| formula | system | functional | remark | result |
|---|---|---|---|---|
| amorphous InGaZnO4 (cooled at 3 K/ps) | hydroxyl's O at interstitial H (charge +1) | r²SCAN with a full core hole | such values missed their lab check; a learned potential made the glass; some sites include a lasting rearrangement of the glass | centroid of the O K-edge absorption (over 528 to 548 eV, with 1 eV broadening, calibrated to ZnO's measured peak, mean over the 3 sites where it's bonded to 1 In and 1 Zn) 539.30 eV; centroid of the O K-edge absorption (over 528 to 548 eV, with 1 eV broadening, calibrated to ZnO's measured peak, mean over the 4 sites where it's bonded to 1 In and 2 Zn) 539.41 eV; shift of the onset of the O K-edge absorption (relative to the same atom without the defect, mean over 33 sites) 1.75 eV; shift of the onset of the O K-edge absorption (relative to the same atom without the defect, lowest of 33 sites) 1.12 eV; shift of the onset of the O K-edge absorption (relative to the same atom without the defect, highest of 33 sites) 2.74 eV; scatter (1σ) of the shift of the onset of the O K-edge absorption (over 33 sites) 0.34 eV |
| amorphous In-Ga-Zn oxide (In:Ga:Zn = 1:3:2) | random O atom, defect-free | r²SCAN with half a core hole | such values missed their lab check; a learned potential made the glass | centroid of the O K-edge absorption (over 528 to 548 eV, with 1 eV broadening, calibrated to ZnO's measured peak, mean over the 4 sites where it's bonded to 1 Ga and 2 Zn) 538.99 eV; centroid of the O K-edge absorption (over 528 to 548 eV, with 1 eV broadening, calibrated to ZnO's measured peak, mean over the 3 sites where it's bonded to 1 Ga and 3 Zn) 539.36 eV; centroid of the O K-edge absorption (over 528 to 548 eV, with 1 eV broadening, calibrated to ZnO's measured peak, mean over the 4 sites where it's bonded to 2 In and 1 Ga) 538.67 eV; centroid of the O K-edge absorption (over 528 to 548 eV, with 1 eV broadening, calibrated to ZnO's measured peak, mean over the 7 sites where it's bonded to 1 In and 2 Ga) 539.07 eV; centroid of the O K-edge absorption (over 528 to 548 eV, with 1 eV broadening, calibrated to ZnO's measured peak, mean over the 5 sites where it's bonded to 1 In, 1 Ga and 1 Zn) 538.94 eV; centroid of the O K-edge absorption (over 528 to 548 eV, with 1 eV broadening, calibrated to ZnO's measured peak, mean over the 3 sites where it's bonded to 1 In and 3 Zn) 538.73 eV |